First-principles data

Within harmonic transition-state theory on RPBE//rev-vdW-DF2, the reaction Ru(cyclo[C(CHCH3)CHCHCHCHCH])(CH2CHCHCH2)* → Ru(CH2CHCHCH2)* + cyclo[C(CHCH3)CHCHCHCHCH]* on Ru(0001) (remark: an adsorbate's ring lies on the surface, and has nearly left its metal; the saddle has no imaginary mode on a rigid slab; the barrier may be too low, as DFT didn't follow the whole path) is found to have a log10(k_1/s⁻¹), forward step, T = 200 °C of 9.2, a log10(k_1/s⁻¹), forward step, T = 300 °C of 9.9 and a log10(k_1/s⁻¹), forward step, T = 400 °C of 10.4.